{"compound": "calcium ruthenium copper silicide CaRuCuSi2", "space_group": "C2, #5", "method": "r2SCAN+SOC", "N(E) within ~0.4 eV of EF [states/eV per atom]": 0.438}
{"compound": "Mg5Hg2Se3Te4", "space_group": "R3m, #160", "method": "vdW-DF", "harmonic mean of the directional hole effective masses [m_e]": 0.273}
{"compound": "AgAlGeO4", "space_group": "C2", "method": "HSE12s", "remark": "doubtful: it includes the strain energy of another functional's geometry", "relative energy taking the I-4 atomic ordering with 100% unlike-species pairs as zero [meV atom⁻¹]": 22.27}
{"compound": "intermetallic CrPt2Al", "space_group": "P4/mmm, #123", "system": "fixed CrPt2Ga cell", "method": "GGA-PBEsol", "magnetic moment per atom [Bohr magnetons per atom]": 0.0}
{"compound": "SrRu2Ga5", "space_group": "Immm", "system": "+4.5% shear strain between [010] and [100]", "method": "CHGNet 0.3.0 (machine-learned potential)", "remark": "doubtful: it relaxed to a cell whose proportions differ from the given one's by over 8%", "strain energy [meV atom⁻¹]": 1.260, "τ_shear [GPa]": 0.477}
{"compound": "Li3PSe4", "space_group": "Pmn21, #31", "system": "-2.4% equibiaxial strain in (010)", "method": "PET-MAD-S 1.6+D3(BJ) (machine-learned potential)", "strain energy [meV atom⁻¹]": 3.453, "mean in-plane stress σ∥ (positive = tensile) [GPa]": -1.030}
{"compound": "Ni3AgSb2Bi", "space_group": "Cm, #8", "method": "MACE-MPA-0 (machine-learned potential)", "E_form [eV atom⁻¹]": 0.0}
{"compound": "ordered GaTe0.5S0.5", "space_group": "P-3m1, #164", "system": "uniaxial strain ε = -1.6% along [1-100]", "method": "HSE06+D3", "V/N [Å³/atom]": 26}